DFT results

| crystal | symmetry | system | functional | calculated band gap [eV] |
|---|---|---|---|---|
| Ba2LaNbS6 | C2/m | -0.8% biaxial strain in the (001) plane | WC | 0.64 |
| GeSi2C3 | P63mc | - | HSE06 | 2.81 |